rock-salt NbC (Fm-3m); SevenNet-l3i5 (machine-learned potential); ΔEf: -0.53 eV/atom; vs measured: formation enthalpy = -33.6 kcal/mol (cubic)
NbW3 (Immm); r2SCAN+rVV10+SOC (remark: doubtful: it includes the strain energy of another functional's geometry); ΔEf: -0.04 eV/atom